First-principles data

VASP (PBE) run on Tl dissolved in Cu at 480°C under +1.5 GPa (remark: positive pressure is hydrostatic tension) finished: exchange barrier E_ex = 0.156 eV, Ω_rel of the solute = 13.7 Å3, hopping attempt frequency = 1.47 THz, log base 10 of the solute diffusivity in square centimeters per second = -11.26